Computed values

| crystal | space group | case | method | remark | result |
|---|---|---|---|---|---|
| β-trisilicon tetranitride | - | substitutional vanadium on the Si site, μ_tot(q = +1) = 0 μB, μ_tot(q = 0) = 1 μB | DD-r2SCAN | such values missed their lab check | relaxation energy (charge +1, from the geometry of charge 0) 0.74 eV; Huang Rhys factor (charge +1, from the geometry of charge 0) 7.7; effective phonon energy (charge +1, along the +1/0 configuration coordinate) 87 meV; relaxation energy (charge 0, from the geometry of charge +1) 0.77 eV; Huang Rhys factor (charge 0, from the geometry of charge +1) 8.0; effective phonon energy (charge 0, along the +1/0 configuration coordinate) 87 meV |
| gaseous SnCl2(OMe) | - | name: dichloro(methoxo)tin | r2SCAN-D4//ωB97X-D3(BJ) | not checked against measurements | vertical ionization energy 9.08 eV; adiabatic ionization energy 8.42 eV; vertical electron affinity 2.80 eV; adiabatic electron affinity 3.65 eV; anion vertical detachment energy 4.14 eV |
| baddeleyite (zirconium(IV) oxide) | - | interstitial Mg | DFT (r2SCAN) | this charge state isn't settled | Bader charge of the Mg atom (defect charge 0) 1.65 e |
| 3-layer stack of GaS in AbbA BaaB AbbA stacking | - | bottom-up stacking notation, uppercase anions | r2SCAN+rVV10 | not checked against measurements | interlayer binding energy (per interface) 15.52 meV/Å²; electrostatic potential step (vacuum above minus below) 0.0 mV; out-of-plane 2D polarization (positive upward) 0.000 pC/m |
| gas-phase reaction Te(NEt2)2 + NH3 → Te(NH2)(NEt2) + HNEt2 | - | - | r2SCAN-D4//PBE0-D3(BJ) | not checked against measurements; the barrier from the reactants' complex may be much higher | activation enthalpy at 298 K (one step, from separated reactants) 54.7 kJ/mol |
| near-interface trivalent silicon (two N back bonds, one O back bond), Si4O5N2 on Si(001) | - | 4.1 Å into the amorphous Si4O5N2 from interface 1, total charge 0, reaction: Si-H + HF → Si-F + H2 | DFT (r2SCAN) | one path at one site in one model; an end point may not be fully relaxed; the products have a lower arrangement; not checked against measurements | reaction energy (final less initial state) -0.84 eV |
| otherwise clean Ge(001)-2×1 | - | reaction BH* → B* + H* (decomposition of an adsorbed fragment; the group's H moves to a surface Ge atom that is bonded to its site) bridging neighbouring atoms of two dimers in one row (Ge and Ge), 2.56 nm² cell | rev-vdW-DF2//r2SCAN+rVV10 | not checked against measurements; the surface rearranged as it relaxed | reaction energy (to the product, at the best site found) 0.82 eV |
| post-reactive complex in the gas-phase reaction of Ni(CH2CHCH2)2 with CH3OH to give Ni(CH2CHCH2)(CH3O) and CH3CHCH2 | - | spin singlet | PBE0-D3(BJ)//ωB97X-D3(BJ) | not checked against measurements | enthalpy at 298 K relative to the separated reactants -7.5 kJ/mol |
| Ta + Bi system (two neutral atoms in free space) | - | zero of energy at infinitely separated atoms, lowest electronic state obtained | scalar-relativistic Hartree-Fock | not checked against measurements; lacks spin-orbit coupling, which matters here | interaction energy (2 Å apart) 6.615 eV; interaction energy (2.2 Å apart) 2.368 eV; interaction energy (2.4 Å apart) 0.465 eV |
| ion-pair production in the gas phase (e + CH2BrI → CH2Br⁺ + I⁻ + e) | - | - | r2SCAN-D4//ωB97X-D3(BJ) | not checked against measurements | thermochemical threshold energy at 0 K 7.77 eV |
| Cl at the Σ7 (321)[-111] symmetric tilt grain boundary in bcc Mo | - | substituting for Mo 0.7 Å from the boundary plane, one solute atom per 0.93 nm² | DFT (r2SCAN) | this method missed its lab check | segregation energy from a substitutional site in bulk Mo (negative if bound) -1.55 eV |
| gaseous SiH2ClBr | - | name: bromochlorosilane | r2SCAN-D4//ωB97X-D3(BJ) | this method's mean absolute error is over its lab check's limit | vertical ionization energy 10.62 eV |
| underdense amorphous InGaZnO4 of density 5.53 g/cm³ | - | In atom (bonded to 5 O at 2.05 to 2.38 Å), defect-free, melt-quenched sample 3 | r2SCAN with semicore states | such values missed their lab check, which had only other elements; a learned potential made the glass | quadrupole coupling C_Q of ¹¹⁵In 167 MHz |
| a shorted capacitor of polar (Pca21) Hf0.5Zr0.5O2 (001) between W(110) electrodes | - | 4 cation planes thick, ordered alloy, bcc W strained to fit the film, abrupt single-domain model, polarization counted from cubic fluorite, at the interface that the polarization points away from | r2SCAN+rVV10 | not checked against measurements | areal density of contacts from the film's Hf to the electrode's W 13.9 per nm²; shortest length of contacts from the film's Hf to the electrode's W 2.97 Å; mean length of contacts from the film's Hf to the electrode's W 3.48 Å |
| TS of the silylation SiBr4(g) + SiH4(g) → SiH3SiBr3(g) + HBr(g) | - | on the singlet surface | ωB97X-D3(BJ) | - | Si-Br distance (breaking bond) 2.74 Å; Si-Br Mayer bond order (breaking bond) 0.53; H-Si distance (breaking bond) 1.74 Å; H-Si Mayer bond order (breaking bond) 0.32; Si-Si distance (forming bond) 2.60 Å; Si-Si Mayer bond order (forming bond) 0.51 |
| Y3Pd2Si3 | Cmcm, #63 | structure optimized with r2SCAN, axes chosen so that c > b > a | hybrid DFT (HSE06) | - | ballistic conductance per area (across the (001) plane) 0.123 ×10¹⁵ S/m²; ballistic conductance per area (across the (100) plane) 0.267 ×10¹⁵ S/m²; ballistic conductance per area (across the (010) plane) 0.275 ×10¹⁵ S/m²; ballistic conductance per area (across the (110) plane) 0.262 ×10¹⁵ S/m²; ballistic conductance per area (across the (101) plane) 0.258 ×10¹⁵ S/m²; ballistic conductance per area (across the (011) plane) 0.227 ×10¹⁵ S/m² |
| an adlayer of CH3CH(CH3)O on Si/Ti-terminated C54-TiSi2(131) (axes a < b < c) | - | 1.11 nm² cell | RPBE//rev-vdW-DF2 | not checked against measurements | mean formation energy per adsorbate (0.9 per nm², against CH4(g), H2O(g) and H2(g)) 1.30 eV; mean formation energy per adsorbate (1.8 per nm², against CH4(g), H2O(g) and H2(g)) 1.32 eV; mean formation energy per adsorbate (2.7 per nm², against CH4(g), H2O(g) and H2(g)) 1.32 eV; mean formation energy per adsorbate (3.6 per nm², against CH4(g), H2O(g) and H2(g)) 1.65 eV; mean formation energy per adsorbate (4.5 per nm², against CH4(g), H2O(g) and H2(g)) 2.00 eV; mean formation energy per adsorbate (5.4 per nm², against CH4(g), H2O(g) and H2(g)) 2.51 eV |
| gas-phase ion-pair formation e⁻ + TiCl3(NHMe) → TiCl3⁻ + NHMe⁺ (rearranged) + e⁻ | - | - | r2SCAN-D4//ωB97X-D3(BJ) | not checked against measurements | thermochemical threshold energy at 0 K 7.69 eV |
| *CH2N → *HCN + *H over Cu(111) | - | - | optB88-vdW//rev-vdW-DF2 | the same calculation in rev-vdW-DF2 missed its lab check | activation barrier from the adsorbed reactant 1.23 eV |
| Ru (0001), bare | - | reaction HfCl4 → HfCl3* + Cl* at a full inhibitor layer of acetylacetone (enol) (bound by Hacac → C5H7O2* + ½ H2; 2.5 per nm²), in-plane cell area 1.57 nm², pressure of the gas 10 Pa | transition-state theory on optB88-vdW//r2SCAN+rVV10 | not checked against measurements; the inhibitors move aside, over an unknown barrier; the product can fall back, so it assumes a further step that takes 1 s; with estimated vibrations | log10 of the net rate per site in s⁻¹, ignoring competing reactions (150 °C) -0.9; log10 of the net rate per site in s⁻¹, ignoring competing reactions (250 °C) -2.5; log10 of the net rate per site in s⁻¹, ignoring competing reactions (350 °C) -4.2 |
| B/P co-doped amorphous silica (3 B and 2 P per 14 Si, Si28B6P4O75 supercell) | - | reaction B-O + HCl → B-Cl + H-O of one molecule with one B-O bond, at a single typical bond 1.38 Å long, where the attacked boron has 3 B–O bonds and the leaving oxygen has 1 O–B and 1 O–P bonds 142° apart | r2SCAN+rVV10 | the glass is a bond-switching model | calculated gap of the cell at Γ (before the molecule comes) 5.78 eV; calculated gap of the cell at Γ (with the molecule beside it, before it reacts) 5.77 eV; calculated gap of the cell at Γ (at the transition state) 5.53 eV; calculated gap of the cell at Γ (in the product) 5.68 eV |
| Sc vacancy on Al-terminated L12 Al3Sc(110) | - | bulk-terminated, minimum-surface-energy termination | r2SCAN + transition-state theory with r2SCAN vibrations | this method missed its lab check on pure metals' adatoms; a lower path may exist | log10 of the defect's own diffusion coefficient in cm²/s at 300 °C (along [001]) -20.2; log10 of the surface mass-transport diffusivity δD in cm³/s at 100 °C (along [001], stoichiometric crystal) -52.9; log10 of the surface mass-transport diffusivity δD in cm³/s at 300 °C (along [001], stoichiometric crystal) -36.8; log10 of the surface mass-transport diffusivity δD in cm³/s at 400 °C (along [001], stoichiometric crystal) -32.4 |
| freestanding HfO2 membrane with (010) faces and 4 cation layers, derived from the polar oIII polymorph (Pca2_1) | - | polar c axis, 2 O replaced with F (2 F per O) on each face of a 26 Å² surface cell | one-shot HSE06 on r2SCAN+rVV10 orbitals and geometries | not checked against measurements; it may have no barrier to the lower form; only metastable | surface energy (mean of both faces, relative to the crystal and free HF and H2O at 0 K) -0.84 J/m2; energy relative to the bulk monoclinic (P21/c) phase and free HF and H2O at 0 K -272.9 meV per cation; energy change from the bare film (per O replaced by 2 F, taking up HF and giving off H2O, negative if favorable) -2.265 eV; change in ionisation energy from the bare film (from the bulk band edge, mean of both faces) 1.09 eV |
| amorphous hydrogenated silicon carbonitride (a-SiCN:H) containing 39 at.% hydrogen (Si36N22C28H54 model) | - | reaction Si-CH3 + H2 → Si-H + CH4 of one molecule with one Si-CH3 bond, attack on Si bonded to 3 N and 1 C, cleaving one 1.86 Å bond to C that carries 3 H and 1 Si, at 109°, 112° and 113° to that bond, site chosen for low TS energy | r2SCAN+rVV10 | this method missed its lab check on reaction energies; the glass is a bond-switching model | reaction energy (from the free gas and the empty glass, with the by-product removed to the gas, negative if favourable) -0.08 eV |
| trimethyl(pyrrolidino)silane adsorbed on TiN(111), with a full layer of O in the places of the next N, and H on one O in three | - | associative (non-dissociative) adsorption at 1.08 nm⁻² | r2SCAN+rVV10 | not checked against measurements; an idealized termination; at best metastable, as a reacted form is lower in r2SCAN+rVV10 | adsorption energy (negative if bound) -0.76 eV |
| encounter complex in the gas-phase silyl-transfer reaction between ScBr3 and SiH2Cl2 yielding Sc(SiHCl2)Br2 and HBr | - | spin singlet | ωB97X-D3(BJ) | - | entropy at 298 K and 1 bar relative to the separated reactants -152.2 J/(mol K); Sc-Cl distance (additional bond between the two reactants) 2.56 Å; Sc-Cl Mayer bond order (additional bond between the two reactants) 0.42; total Hirshfeld charge on the first reactant's atoms -0.25 e |
| gas-phase reaction MoF6 → MoF5 + F | - | - | CCSD(T)//PBE0-D3(BJ) | - | bond dissociation enthalpy at 298 K 351.7 kJ/mol |
| a-In–Ga–Zn–O with cation ratio In:Ga:Zn = 2:2:1 | - | Zn atom (bonded to 4 O and 1 H; to 4 O without the defect; 1.81 Å from the defect) at interstitial H (charge -1; as H on metal; nearest metals Ga at 1.7 Å, Zn at 1.8 Å, Zn at 2.7 Å, Ga at 3.0 Å and Ga at 3.1 Å) | HSE06 on r2SCAN geometries | such values missed their lab check; a learned potential made the glass; usually not the lowest form at this charge | quadrupole coupling C_Q of ⁶⁷Zn 10.8 MHz |
| 180°-twisted PtS2 bilayer with AbC AcB stacking | - | bottom-up stacking notation, uppercase anions | HSE06 on r2SCAN+rVV10 geometries | not checked against measurements | calculated band gap 1.94 eV |
| rutile GeO2 | P42/mnm | Ce on Ge's site | hybrid DFT (HSE06) | not checked against measurements | only stable charge 0.00 e |
| polar orthorhombic ZrO2 with Ti substituting for 6.25% of the cations | - | biaxially strained (+2%) (111) film, single Zr30Ti2O64 SQS, coherent polarization reversal by exchange of the polar and nonpolar spacer layers | r2SCAN+rVV10 | - | volume per cation site (at the transition state) 34.25 Å³; calculated band gap (at the transition state) 3.65 eV |
| a free-standing (-111) film of 6 cation layers cut from monoclinic (P21/c) Hf0.5Zr0.5O2 | - | Hf and Zr in alternate planes, bare, doped with 2 Gd for Hf and 1 O vacancy per 44 Å² cell, dopants in the middle layers | r2SCAN on r2SCAN+rVV10 geometries | not checked against measurements | solution energy (taking up bixbyite Gd2O3 and giving off monoclinic HfO2) 0.753 eV per Gd; magnitude of the change on doping in the vacuum-level step 0.49 eV |